Calculations on G-phase Hf6Co7Al16 with r2SCAN (remark: metallic, and in good metals electrons carry most of the heat) yield a bulk/shear modulus ratio of 1.46, a longitudinal wave speed cL of 6.06 km s⁻¹, a transverse sound velocity of 3.63 km s⁻¹, a mean acoustic wave velocity of 4.01 km s⁻¹, a θD of 489 K and a minimum lattice thermal conductivity of 1.2 W/m-K.